Simulation summary

- uranium vanadium oxide (UV2O6) (P-31m, no. 162): DFT (r2SCAN) largest spin moment on one atom 1.446 μB
- rubidium silver iron fluoride (Rb2AgFeF6) (Fm-3m, no. 225), Mg-on-Ag substitution (MgAg), on 1 of 4 sublattice sites: DFT (r2SCAN) (remark: not the ground state) largest spin moment on one atom 4.220 μB
- MgVO3 (Cmcm), (110) surface, 14.0 Å film: N12-SX largest spin moment on one atom 0.965 μB
- copper nickel oxide (CuNiO2), (100)-oriented slab, with a thickness of about 7 Å, orientation given in the ordered crystal's own axes: hybrid DFT (HSE06) (remark: doubtful) largest spin moment on one atom 1.636 μB
- BaSrCuSi2O7 (P2_1, no. 4): PBEsol+SOC largest spin moment on one atom 0.611 μB, largest orbital moment on one atom, in size 0.064 μB
- CrMnSb2O8 (Cmmm, no. 65), (100) surface plane, t_film = 9.6 Å: hybrid DFT (HSE06) (remark: not the ground state) largest spin moment on one atom 3.535 μB
- chromium oxide (Cr2O3) (Immm, no. 71), (010) surface plane, t_film = 5.8 Å: hybrid DFT (HSE06) (remark: not the ground state) largest spin moment on one atom 2.879 μB
- W6PCl17 (Imm2, no. 44), neutral W vacancy (VW) (8-fold site), 24-atom supercell: r²SCAN+D3(BJ) (remark: doubtful) largest spin moment on one atom 0.397 μB
- barium magnesium ruthenium oxide (Ba2MgRuO6) (Fm-3m, no. 225): hybrid DFT (HSE06) (remark: not the ground state) largest spin moment on one atom 1.276 μB
- SrV3O8 (C2/m), (110) surface, 9.3 Å film: DFT (r2SCAN) largest spin moment on one atom 0.621 μB
- VMnIr2 (P4/mmm), neutral Mn vacancy, 32-atom cell: r²SCAN+rVV10 (remark: doubtful: the cell, or its vacuum, may be too small for this result) largest spin moment on one atom 3.444 μB
- titanium copper silicide (Ti2Cu3Si) (P6_3/mmc, no. 194), (10-10) surface plane, t_film = 4.2 Å: hybrid DFT (HSE06) (remark: doubtful: the result may have an error that comes from the set-up or the analysis) largest spin moment on one atom 1.396 μB